When the (100) surface of TiVO4 in Cmmm (12.9 Å thick film) is calculated with PBE, the WF is 5.63 eV. When YIn3O6 in Pc is calculated with r²SCAN, the mean bond length at the In site for 6-fold coordination is 2.199 Å and the mean bond length at the Y site for 6-fold coordination is 2.303 Å. We ran PBE on Co2B in I4/mcm (remark: doubtful: it includes the strain energy of another functional's geometry) and found that its formation energy per atom is -0.26 eV/atom. When Va_Te^0 in a sheet of GaGeTe (supercell size: 24 atoms) is calculated with HSE03, the computed largest energy gap near the Fermi level is 0.379 eV and the computed energy gap between occupied and unoccupied states is 0.379 eV. We ran PBE+D3(BJ) on I_Se (site 1 of 4) in Mo3NbS4Se4 in P3m1 (1 of 12 replaced) and found that its substitution energy E_sub is 0.83 eV. When Ta3WN4 in P-6m2 is calculated with LDA, the density of electronic states g(E) within roughly 0.4 eV on either side of the Fermi level is 0.255 states/eV per atom. When Zr3CN in R3c is calculated with LDA, the density of electronic states g(E) within roughly 0.4 eV on either side of the Fermi level is 0.616 states/eV per atom. We ran PBEsol on P_C in a sheet of C (1 of 32 replaced) and found that its CBM depth below vacuum is 4.30 eV. We ran PBEsol on the (110) surface of β′-CuZn (12.4 Å thick film) and found that its WF is 4.75 eV. We ran RPBE on the (110) surface of NiFe in P4mm (7.1 Å film) and found that its magnetic moment is 1.73 μB/atom. We ran PBEsol on a neutral Ga vacancy (6-fold site) in GaAlO3 in R3 (40-atom cell) and found that its cell spin magnetic moment is 3 μ_B and its maximum spin magnetic moment on a single atom is 0.253 μ_B. We ran LDA on a sheet of CuSe in Pmmn (3 layers) and found that its cleaving energy is 0.29 J/m^2. When a free-standing 2D crystal of Sb3GaSe4Te2 is calculated with PBE, the length of lattice vector a is 4.123 Å, the lattice constant b is 6.667 Å and the out-of-plane distance between the outermost atoms is 8.118 Å. When Y2TaNbO8 in P2 is calculated with r²SCAN, the calculated density is 6.542 g/cc, the mean NN distance is 1.974 Å, the length of lattice vector a is 5.115 Å, the lattice constant b is 5.447 Å, the cell parameter along the c axis is 5.311 Å and the lattice parameter β (conventional cell) is 96.14 degrees. We ran PBE0 on Li2CuW2O8 in P-1 (remark: doubtful) and found that its computed largest energy gap near the Fermi level is 4.069 eV. We ran r²SCAN on C_i^0 in rock salt TaC (supercell size: 32 atoms) and found that its displacement d_max of the most displaced host atom is 0.347 Å. We ran LDA on the (010) surface of Li2VMoO4 in C2/m (4.1 Å thick film) and found that its WF is 3.24 eV. We ran PBE on a free-standing 2D crystal of SnHfO3 in R-3 (2 layers thick) and found that its ionization potential (IP) is 5.01 eV. We ran PBE on the (010) surface of GaAlN2 in Pmc21 (16.3 Å film) and found that its ionization potential (IP) is 5.81 eV. We ran HSE06@PBE on a free-standing 2D crystal of InSe in R3m (1 layer thick) and found that its computed smallest direct gap is 2.433 eV. Experimentally, bulk InSe (rhombohedral, R3m) has a smallest direct gap of 1.35 eV. We ran PET-OMat-S (machine-learned potential) on Ga2AlAs2Sb in P3m1 and found that its volume per atom is 25.7 Å3/atom. When the (001) surface of rock-salt TiN in Fm-3m (8.5 Å film) is calculated with PBE, the mean NN distance is 2.052 Å, the height difference between the highest and lowest nuclei in the film is 6.461 Å and the shortest interatomic distance d_min is 1.980 Å. We ran PBE on InGaMgO4 in R3m and found that its computed smallest direct gap is 2.047 eV. When the (001) surface of SnF2 in P41212 (10.6 Å thick film) is calculated with PBEsol (remark: doubtful: it includes the strain energy of another functional's geometry), the surface energy is 0.15 J/m^2.